DFT results

Task: estimate the r2SCAN+rVV10 result for the CuIn$_2$VSe$_4$(20$\bar{1}$) surface (C2).
Answer: surface energy σ 0.2 J m⁻²